Computed values

* Al$_6$P$_5$Sb in C2, (100)-oriented surface, 11.8 Å film: BEEF-vdW electron affinity 4.52 eV
* MgZnGe3O8 in Cm, neutral Ge vacancy (site 1 of 2), 26-atom cell: PBEsol net spin moment of the cell 4 μB, largest spin moment on one atom 0.444 μB
* Ca$_3$NSb in P6$_3$/mmc, tin replacing antimony, 1 in 6: r2SCAN lattice constant a 6.877 Å, lattice constant c 5.906 Å, mean distance from the doped site to its 12 nearest neighbours 3.528 Å, change in volume per atom -0.284 %
* La$_3$Rh$_2$PtSn$_3$ in P31m: r2SCAN lattice constant a 7.583 Å, lattice constant c 4.206 Å